Computed values

formula & space group & system & theory & remark & formation energy [eV atom⁻¹] & lab value \\
\hline
Mg$_{4}$PtCu & I422, No. 97 & - & PET-OMat-S (machine-learned potential) & - & -0.41 & - \\
LiMg$_{2}$Ni$_{3}$H$_{9}$ & P$\bar{3}$m1, No. 164 & - & RPA@r2SCAN & - & -0.14 & - \\
Ge3S2I2 & C2/m & sheet, 1 layer & r2SCAN+rVV10 & - & -0.30 & - \\
LaGaN$_{2}$ & P3$_{1}$21, No. 152 & - & HSE & - & -1.01 & - \\
Ti$_{12}$Sn$_{3}$Pb & Imm2, No. 44 & - & SOGGA11 & doubtful: it includes the strain energy of another functional's geometry & -0.30 & - \\
Li$_{2}$AgAsS$_{4}$ & I$\bar{4}$2m, No. 121 & - & r2SCAN+rVV10 & - & -0.74 & - \\
Sn$_{5}$GeSe$_{6}$ & C2/m, No. 12 & - & MACE-MPA-0 (machine-learned potential) & - & -0.39 & - \\
BaNiSn$_{2}$ & R$\bar{3}$m, No. 166 & - & PET-OMat-S (machine-learned potential) & - & -0.46 & - \\
Sr$_{5}$Pt$_{2}$Sn & I4/mcm, No. 140 & - & AM05 & doubtful: it includes the strain energy of another functional's geometry & -0.62 & - \\
VRuCoNi & Pmmm, No. 47 & - & MACE-MPA-0 (machine-learned potential) & - & -0.18 & - \\
Sn$_{2}$Ag$_{3}$AuIn$_{2}$Bi$_{2}$ & P3m1, No. 156 & - & PET-MAD-S 1.6 (machine-learned potential) & - & 0.13 & - \\
InAl$_{2}$C & P6$_{3}$/mmc, No. 194 & - & DFT-LDA & doubtful: it includes the strain energy of another functional's geometry & -0.02 & - \\
Cs$_{2}$KRbHg$_{2}$Te$_{2}$ & P4$_{2}$22, No. 93 & - & r2SCAN+D3(BJ) & doubtful: it includes the strain energy of another functional's geometry & -0.91 & - \\
Ag$_{4}$SiGeSe$_{2}$Te$_{4}$ & Cm, No. 8 & - & r²SCAN & - & -0.14 & - \\
Ba4Rh2AuZn & P-6m2 & - & HSE & doubtful: it includes the strain energy of another functional's geometry & -0.40 & - \\
Cs$_{2}$LiSb & Cmcm, No. 63 & - & PET-OMat-S (machine-learned potential) & - & -0.47 & - \\
β-Ge3N4 & P63/m & - & PET-OMat-S (machine-learned potential) & - & -0.10 & Ge3N4 (phase not stated): formation enthalpy -61.9 kJ/mol (298 K) \\
β-RbCuC$_{2}$ & - & - & r²SCAN & - & 0.18 & - \\
RbSc$_{5}$Te$_{8}$ & C2/m, No. 12 & - & DFT-LDA & doubtful: it includes the strain energy of another functional's geometry & -1.28 & - \\
Mg$_{2}$B & C2/m, No. 12 & - & GGA-PBEsol & doubtful: it relaxed to a cell whose proportions differ from the given one's by over 8% & -0.05 & - \\
FePt4Pd & P4/mmm & - & HSE & doubtful: it includes the strain energy of another functional's geometry & -0.25 & - \\
Sn$_{2}$Pb$_{3}$HgSe$_{6}$ & C2/m, No. 12 & - & vdW-DF-C09 & doubtful: it includes the strain energy of another functional's geometry & -0.51 & - \\
Lu$_{2}$BiO$_{2}$ & I4/mmm, No. 139 & - & r2SCAN+D3(BJ)-ATM & - & -2.90 & - \\
Na$_{6}$AsBi & P$\bar{6}$m2, No. 187 & - & r2SCAN+SOC & doubtful: it includes the strain energy of another functional's geometry & -0.51 & - \\